Calculated properties

| formula | system | functional | remark | slab energy in excess of the bulk crystal and free HF at 0 K, divided by the total area of both surfaces [J/m²] | E − E_ref (ref.: bulk monoclinic P21/c with isolated HF at 0 K) [meV per cation] |
|---|---|---|---|---|---|
| free-standing HfO2 slab (parent phase: polar orthorhombic Pca21, orientation: (011), cation layers: 8) | c-axis polarization, 3 HF added to each side of the slab, in-plane cell area 37 Å² | LDA on r2SCAN+rVV10 geometries | not checked against measurements; includes the effect of the field from its faces' net charge | -0.911 | -215.5 |